Crystal & System & Theory & Remark & Result \\
\hline
bare cubic TaN(100), distorted & reaction Ru(EtCp)2 → C14H17Ru* + H* (by C-H scission, on the surface's metal atoms; Ru(EtCp)2 = bis(ethylcyclopentadienyl)ruthenium), 1.54 nm² surface unit cell & rev-vdW-DF2//r2SCAN+rVV10 & not checked against measurements; a structure isn't fully relaxed; its electronic state is in doubt; the ideal slab's distortion is peculiar to this cell & reaction energy (from the separated reactants to the adsorbed products, with the surface annealed) -1.75 eV \\
clean ruthenium (0001) surface & H2O adsorbed on a full inhibitor layer of 1-hexyne (bound by BuCCH → C6H9* + ½ H2; 6.3 per nm²), 1.57 nm² slab cell, gas phase at 10 Pa & transition-state theory on r2SCAN+rVV10 & this method missed its lab check on layers' densities and losses & log10 of the equilibrium fractional coverage by the intact molecule, ignoring reactions (250 °C) -7.8 \\
aminated monoclinic HfO2(001), with 3.8 bridging NH2 and 3.8 bridging OH per nm² & reaction HfCl4 → HfCl3* + Cl*, 1.06 nm² cell, gas at 10 Pa & transition-state theory on rev-vdW-DF2//r2SCAN+rVV10 & this method missed its lab check on sticking probabilities; a lower path may exist; the slab has a lower form; with estimated vibrations & log10 of the rate constant of the reaction from the adsorbed state in s⁻¹ (250 °C) -2.8 \\
Mo(110) with a (2×1) overlayer of 0.5 ML O in threefold hollow sites & reaction Ru(tmm)(CO)3 → RuC6H6O2* + CO* (Ru(tmm)(CO)3 = tricarbonyl(trimethylenemethane)ruthenium) at a full inhibitor layer of butanethiol (bound by BuSH → C4H9S* + ½ H2; 5.0 per nm²), less one molecule per cell,, 1.82 nm² surface unit cell & rev-vdW-DF2//r2SCAN+rVV10 & not checked against measurements; a higher saddle may lie on the way; an unconfirmed saddle; the reference layer relaxed to a lower form & transition-state energy (relative to the separated reactants) 1.92 eV; activation barrier (from the adsorbed state) 2.30 eV; shift of the transition-state energy by the inhibitor (inhibited less uninhibited surface, each at its best site) 2.14 eV \\
clean copper (111) surface & reaction [C8H17O3P]H* + Hf(NMe2)4 → [C8H17O3P]Hf(NMe2)3* + HNMe2 (Hf(NMe2)4 = tetrakis(dimethylamido)hafnium) at a full inhibitor layer of octylphosphonic acid (bound by OctPO3H2 → PC8H18O3* + ½ H2; 5.4 per nm²), less one molecule per cell,, 1.48 nm² slab cell, gas phase at 10 Pa & transition-state theory on r2SCAN+rVV10 & not checked against measurements; from a constrained structure, not a true saddle; the reference layer relaxed to a lower form; with estimated vibrations & Arrhenius activation energy of the reaction from the adsorbed state (250 °C) 3.97 eV; log10 of the prefactor of the reaction from the adsorbed state in s⁻¹ (250 °C) 9.9; log10 of the rate constant of the reaction from the adsorbed state in s⁻¹ (250 °C) -28.4; log10 of the reaction probability per collision (250 °C) -43.4 \\
bare TiN(100) & tricarbonyl(trimethylenemethane)ruthenium adsorbed on a full inhibitor layer of acetone (bound by acetone → C3H5O* + ½ H2; 3.4 per nm²), 1.78 nm² cell & rev-vdW-DF2//r2SCAN+rVV10 & not checked against measurements; its electronic state is in doubt & molecular adsorption energy (negative if bound) -0.40 eV \\
clean tungsten (110) surface & reaction [C4H9S]* + Mo(MeCp)(CO)2(NO) → MeCp* + [C4H9S]Mo(CO)2(NO) (Mo(MeCp)(CO)2(NO) = dicarbonyl(methylcyclopentadienyl)(nitrosyl)molybdenum) at a full inhibitor layer of butanethiol (bound by BuSH → C4H9S* + ½ H2; 6.1 per nm²), 1.48 nm² slab cell, gas phase at 10 Pa & transition-state theory on rev-vdW-DF2//r2SCAN+rVV10 & not checked against measurements; a structure isn't fully relaxed; an inhibitor lifts off the surface, over an unknown barrier; from a constrained structure, not a true saddle; includes a rearrangement of the surface; other bonds change too; the final products' energy is unknown; the top may be a constrained point on the way into the layer; with estimated vibrations & log10 of the net rate per site in s⁻¹, ignoring competing reactions (150 °C) -61.6; log10 of the net rate per site in s⁻¹, ignoring competing reactions (250 °C) -50.8; log10 of the net rate per site in s⁻¹, ignoring competing reactions (350 °C) -43.5 \\
α-cristobalite SiO2(101) with 4.9 single silanols per nm² & reaction Ru(tmm)(CO)3 → Ru(tmm)(CO)2* + CO (Ru(tmm)(CO)3 = tricarbonyl(trimethylenemethane)ruthenium) at a full inhibitor layer of (dimethylamino)trimethylsilane (bound by SiMe3(NMe2) + H* → SiC3H9* + C2H7N; 2.5 per nm²), 1.63 nm² cell, gas at 10 Pa & transition-state theory on r2SCAN+rVV10 & not checked against measurements; with estimated vibrations & Arrhenius activation energy of the reaction from the adsorbed state (250 °C) 2.51 eV; log10 of the prefactor of the reaction from the adsorbed state in s⁻¹ (250 °C) 13.7; log10 of the rate constant of the reaction from the adsorbed state in s⁻¹ (250 °C) -10.5; log10 of the reverse rate constant in s⁻¹ (250 °C) 9.2; log10 of the reaction probability per collision (250 °C) -24.6 \\
Cu$_2$O(100) slab with 5.6 bridge-bonded OH per nm² (native Cu oxide model) & reaction O-[C6H11]* + HfCl4 → O-HfCl3* + [C6H11]Cl at a full inhibitor layer of 3-hexyne (bound by hexyne + H* → C6H11*; 2.8 per nm²), 1.43 nm² surface unit cell & optB88-vdW//r2SCAN+rVV10 & not checked against measurements; a higher saddle may lie on the way; an unconfirmed saddle & transition-state energy (relative to the separated reactants) 1.98 eV; activation barrier (from the adsorbed state) 3.04 eV \\
non-crystalline RuO$_2$ skin on Ru(0001) carrying 3.8 OH groups per nm² (native oxide of ruthenium, modelled) & reaction [C4H9S]* + MoCl5 → Cl* + [C4H9S]MoCl4 at a full inhibitor layer of butanethiol (bound by BuSH + OH* → C4H9S* + H2O; 3.8 per nm²), less one molecule per cell,, 1.57 nm² surface unit cell & rev-vdW-DF2//r2SCAN+rVV10 & not checked against measurements; from a constrained structure, not a true saddle; its electronic state is in doubt; one patch of a glass that a learned potential made; the reference layer relaxed to a lower form & transition-state energy (relative to the separated reactants) -0.75 eV \\
O-MoOF$_3$* product of O-H* + MoOF$_4$ → O-MoOF$_3$* + HF on hydroxylated monoclinic ZrO$_2$($\bar{1}$11) with 4.5 bridging OH/nm² & reaction MoOF3* + H2 → MoHOF2* + HF, 1.33 nm² surface unit cell & HSE06-D3(BJ)//r2SCAN+rVV10 & not checked against measurements & reaction energy (from the separated reactants to the adsorbed products) 0.80 eV; reaction energy (from the separated reactants to the separated products) 1.24 eV; desorption energy of the gaseous product 0.44 eV \\
clean cobalt (0001) surface & reaction C4H10O3P* → C4H10O2P* + O* at a full inhibitor layer of butylphosphonic acid (bound by BuPO3H2 → PC4H10O3* + ½ H2; 5.4 per nm²), 1.47 nm² surface unit cell & transition-state theory on r2SCAN+rVV10 & this method missed its lab check on layers' densities and losses; with estimated vibrations & Arrhenius activation energy of the forward reaction (250 °C) 1.64 eV; log10 of the prefactor of the forward reaction in s⁻¹ (250 °C) 13.3; log10 of the rate constant of the forward reaction in s⁻¹ (250 °C) -2.5; log10 of the forward rate per site in s⁻¹, ignoring the reverse reaction (250 °C) -2.5 \\